First-principles data

At the TPSS level, ordered Sn<sub>0.4375</sub>Ge<sub>0.125</sub>Si<sub>0.4375</sub> (P3m1) (under 3 GPa) shows a density of states N(E) averaged over approximately E<sub>F</sub> ± 0.4 eV of 0.163 states/eV per atom.